Formula  Space group  System  Functional  Surface formation energy [J m⁻²]
B19 AuTi martensite(100) surface  -  9.2 Å film  r2SCAN  1.66
PrB4(100) surface  P4/mbm, No. 127  7.1 Å film  MACE-MPA-0 (machine-learned potential)  1.87
In5Pt(100) surface  P21/m, No. 11  12.5 Å film  PBEsol  0.65
Ni2NdP2(100) surface  I4/mmm, No. 139  3.9 Å film  SevenNet-0 (machine-learned potential)  1.23